First-principles data

- monoclinic ZrO₂ (P2₁/c, no. 14), Mo substitutional on Zr, charge +1, spin 1/2, about C1 symmetry, nucleus: Mo with 7 O at 1.88 to 2.31 Å, part of the defect and with the most spin: HSE06 (remark: transition-metal guests' couplings missed their lab check; the orbital term is left out, and may be large) ⁹⁵Mo principal hyperfine coupling constant of smallest magnitude 15.6 MHz, middle-magnitude principal component of the molybdenum-95 hyperfine interaction 102 MHz, ⁹⁵Mo principal hyperfine coupling constant of largest magnitude 140 MHz, ⁹⁵Mo Fermi-contact coupling AFC (core-polarization part) 19.5 MHz